Simulation summary

According to BEEF-vdW + harmonic transition-state theory on rescaled rev-vdW-DF2 geometries and vibrations, oxygen diffusion from below toward the Ru(101̄0) surface (oxygen overlayer of 14.4 atoms/nm² (10 per cell), most loosely bound atom migrating from its most stable interstitial site in the top 2.15 Å to its most stable adsorption site, others left adsorbed) (remark: not checked against measurements) has a log10 of the rate coefficient in 1/s at 200 °C of 6.4, a log10 of the rate coefficient in 1/s at 300 °C of 7.6 and a log10 of the rate coefficient in 1/s at 400 °C of 8.5.